Calculated properties

compound; symmetry; case; theory; remark; density of states within about 0.4 eV of the Fermi level [states/eV per atom]
Pt3CuAl4; R3; Sn substituting for Al (next to 1 Cu and 6 Pt), 25% Sn; DFT-LDA; -; 0.296
Nb2Cr2CN; P4mm, no. 99; point defect O_N, substitution level 1/4; DFT (PBEsol); -; 0.451
RuO2; P42/mnm; neutral O interstitial, 24-atom cell; DFT (PBEsol); -; 0.617
GeSi2C2Sn; P3m1; neutral Si-on-Sn antisite (site 2 of 2), 36-atom cell; DFT (PBEsol); -; 0.126
silver monoxide; P42/mmc, no. 131; -; r2SCAN meta-GGA; -; 0.482
ZrTiN2; Pmmn, no. 59; point defect V_N^0 (next to 2 Ti and 4 Zr), supercell of 32 atoms; DFT (PBE); -; 0.409
Ga3V3N8; P-6; O substituting for N (next to 3 V), 1 in 16; DFT (PBE); doubtful; 0.251
TaNbCo3Cu3; P-6m2, no. 187; -; DFT (PBEsol); -; 0.759
InGaSbBi; R3m, no. 160; point defect V_In^0, supercell of 28 atoms; RPBE; -; 0.340
VTaC2; I41/amd, no. 141; point defect Mo_Ta, substitution level 1/8; DFT (PBEsol); -; 0.504
TiMoSe4; P-6m2, no. 187; point defect Bi_Mo, substitution level 1/4; PBE+D3(BJ); -; 0.565
cubic scandium mononitride; -; point defect Zr_Sc, substitution level 1/16; LDA (VWN); -; 0.070